First-principles data

1. La₂NBi (P4/nmm): MS0 density of states within about 0.2 eV of the Fermi level 0.093 states/eV per atom
2. Rh₃ReAs₄ (Pm), +1% (001) biaxial strain: DFT-HSE06 density of states within about 0.2 eV of the Fermi level 0.388 states/eV per atom, energy relative to the unstrained cell 2.694 meV/atom, mean in-plane stress, positive in tension 2.789 GPa